DFT results

r²SCAN run on monoclinic Sc2Zr3N4 (C2/m, monoclinic) finished: heat of formation = -1.83 eV per atom
r²SCAN run on Bi5Ru2O12 (C2/m) finished: heat of formation = -1.23 eV per atom
r²SCAN run on tetragonal YZrPt6 (P4/mmm, tetragonal) finished: heat of formation = -1.11 eV per atom
HSE run on cubic ZrAuIn (F-43m, cubic) finished: heat of formation = -0.58 eV per atom
HSE run on Ca2GaPN4 (Pmn21) finished: heat of formation = -0.82 eV per atom
r²SCAN run on cubic Mg2AgIn (Fm-3m, cubic) finished: heat of formation = -0.14 eV per atom
r2SCAN+rVV10 run on MgHgTe2 (R3m) finished: heat of formation = -0.58 eV per atom
r²SCAN run on orthorhombic DyWB4 (Pbam, orthorhombic) finished: heat of formation = -0.65 eV per atom
r2SCAN+D4 run on hexagonal niobium ditelluride (P63mc, hexagonal) finished: heat of formation = -0.55 eV per atom
r²SCAN run on hexagonal ScRuGe (P-62m, hexagonal) finished: heat of formation = -0.85 eV per atom
r2SCAN+rVV10 run on tetragonal Ca2HgZnS4 (I-42m, tetragonal) finished: heat of formation = -1.31 eV per atom
vdW-DF3-opt2 run on TiSe3 (P21/m) finished: heat of formation = -0.86 eV per atom